First-principles data

PBE0-D3(BJ)/SMD//B3LYP-D4 with 12 explicit outer waters run on aqueous complexation reaction [Fe(H₂O)₆]³⁺ + C₆H₄N₃⁻ = [Fe(C₆H₅N₃)(OH)(H₂O)₄]²⁺ + H₂O, ligand, in any protonation state: benzotriazole (remark: the same calculation in ωB97M-V/SMD missed its lab check; the method's mean absolute error on like measurements is 2.2 log units; a structure keeps a stray imaginary mode) finished: log10 of the binding constant at 25 °C = 6.3
r2SCAN-D4/SMD//B3LYP-D4 with no outer waters run on aqueous equilibrium [Cd(HO2)2(H2O)4] + HO2⁻ ⇌ [Cd(HO2)3(H2O)2]⁻ + 2 H2O, ligand, in any protonation state: peroxide (remark: the same calculation in ωB97M-V/SMD missed its lab check; the method's mean absolute error on like measurements is 8.8 log units) finished: log10 of the binding constant at 25 °C = 7.5
LC-ωPBE-D3(BJ)/SMD//B3LYP-D4 with no outer waters run on ligand substitution [Zn(H₂O)₆]²⁺ + CHN₄⁻ ⇄ [Zn(CHN₄)(H₂O)₅]⁺ + H₂O in aqueous medium, ligand, in any protonation state: tetrazolate (remark: the same calculation in ωB97M-V/SMD missed its lab check; the method's mean absolute error on like measurements is 8.8 log units) finished: log10 of the binding constant at 25 °C = 5.9
ωB97M-V/C-PCM//B3LYP-D4 with no outer waters run on ligand substitution [Ru(H₂PO₄)(H₂O)₅]²⁺ + H₂PO₄⁻ ⇄ [Ru(H₂PO₄)₂(H₂O)₄]⁺ + H₂O in aqueous medium, ligand, in any protonation state: phosphate (remark: the same calculation in ωB97M-V/SMD missed its lab check) finished: log10 of the binding constant at 25 °C = 17.7
PBE0-D3(BJ)/SMD//B3LYP-D4 with no outer waters run on displacement of 3 H₂O from aqueous [In(H₂O)₆]³⁺ by one C₆H₁₂NO₄⁻ anion to form [In(C₆H₁₂NO₄)(H₂O)₃]²⁺, ligand, in any protonation state: bicinate (remark: the same calculation in ωB97M-V/SMD missed its lab check; the method's mean absolute error on like measurements is 8.8 log units) finished: log10 of the binding constant at 25 °C = 21.7
LC-ωPBE-D3(BJ)/SMD//B3LYP-D4 with no outer waters run on ligand substitution [Ga(NO₃)(H₂O)₅]²⁺ + NO₃⁻ ⇄ [Ga(NO₃)₂(H₂O)₄]⁺ + H₂O in aqueous medium, ligand, in any protonation state: nitrate (remark: the same calculation in ωB97M-V/SMD missed its lab check; the method's mean absolute error on like measurements is 8.8 log units) finished: log10 of the binding constant at 25 °C = 1.2
PBE0-D3(BJ)/SMD//B3LYP-D4 with no outer waters run on ligand exchange in water ([Co(C₂H₃O₂)(H₂O)₅]⁺ + C₂H₃O₂⁻ ⇄ [Co(C₂H₃O₂)₂(H₂O)₄] + H₂O), ligand, in any protonation state: acetate (remark: the same calculation in ωB97M-V/SMD missed its lab check; the method's mean absolute error on like measurements is 8.8 log units) finished: log10 of the binding constant at 25 °C = 4.9
ωB97M-V/SMD//B3LYP-D4 with 12 explicit outer waters run on substitution of C₇H₆N₂ for H₂O in aqueous [Zn(H₂O)₆]²⁺ to form [Zn(C₇H₆N₂)(H₂O)₅]²⁺, ligand, in any protonation state: benzimidazole (remark: this method missed its lab check; the method's mean absolute error on like measurements is 1.8 log units) finished: log10 of the binding constant at 25 °C = 5.3, standard Gibbs energy of reaction at 25 °C = -30.5 kJ/mol
ωB97M-V/SMD//B3LYP-D4 with 12 explicit outer waters run on complexation equilibrium [Ni(H₂O)₆]²⁺ + C₅H₇O₂⁻ ⇌ [Ni(C₅H₇O₂)(H₂O)₄]⁺ + 2 H₂O in water, ligand, in any protonation state: acetylacetonate (remark: this method missed its lab check; the method's mean absolute error on like measurements is 1.8 log units) finished: log10 of the binding constant at 25 °C = 9.8, standard Gibbs energy of reaction at 25 °C = -56.0 kJ/mol
PBE0-D3(BJ)/SMD//B3LYP-D4 with no outer waters run on ligand exchange in water ([Zn(CH₂N₅)(H₂O)₅]⁺ + CH₂N₅⁻ ⇄ [Zn(CH₂N₅)₂(H₂O)₄] + H₂O), ligand, in any protonation state: 5-aminotetrazolate (remark: the same calculation in ωB97M-V/SMD missed its lab check; the method's mean absolute error on like measurements is 8.8 log units) finished: log10 of the binding constant at 25 °C = 5.4
PBE0-D3(BJ)/SMD//B3LYP-D4 with 12 explicit outer waters run on the aqueous equilibrium [Fe(NH2OH)(H2O)5]²⁺ + NH2OH ⇌ [Fe(NH2OH)2(H2O)4]²⁺ + H2O, ligand, in any protonation state: hydroxylamine (remark: the same calculation in ωB97M-V/SMD missed its lab check; the method's mean absolute error on like measurements is 2.2 log units) finished: log10 of the binding constant at 25 °C = -0.4
ωB97M-V/SMD//B3LYP-D4 with 12 explicit outer waters run on ligand substitution in water (C₄H₄O₆²⁻ + [Fe(H₂O)₆]³⁺ ⇌ [Fe(C₄H₄O₆)(H₂O)₄]⁺ + 2 H₂O), ligand, in any protonation state: L-tartrate (remark: this method missed its lab check; the method's mean absolute error on like measurements is 1.8 log units) finished: log10 of the binding constant at 25 °C = 7.9, standard Gibbs energy of reaction at 25 °C = -45.0 kJ/mol